crystal & case & method & remark & result \\
\hline
α-cristobalite SiO$_2$(101) with a single-silanol density of 4.9 nm⁻² & band of the torsion of OH bonded to Hf (one mode per cell) at the reacting site before the step Hf-O-H* + SiH(NMe2)3 → Hf-O-SiH(NMe2)2* + HNMe2 (earlier: HfCl4 binds at O-H and loses Cl as HCl, then H2O replaces the grafted group's Cl with OH, releasing HCl (three times)), slab model with a cell area of 1.6 nm² & GGA-PBEsol & not checked against measurements; less sure, as it couples to atoms that were held & IR intensity per cell with the field normal to the surface 12 km/mol \\
bare monoclinic HfO$_2$ ($\bar{1}$11) slab & band of the Hf-Cl stretch of Cl bonded to Hf (one mode per cell) at the reacting site before the step HfCl3* → HfCl2* + Cl* (earlier: HfCl4 dissociates at its bond to Cl), slab model with a cell area of 1.3 nm² & r²SCAN+rVV10 & - & average length of the stretching bonds 2.311 angstrom; Cartesian spring constant between the bonded atoms along the internuclear axis 16.0 eV/Å² \\